Crystal, Space group, Functional, Wavelength (dip in reflectance) [nm], Reflectance (dip in reflectance) [%]
Sr2Ag3InGe4, P-4m2, DFT (r2SCAN), 630, 45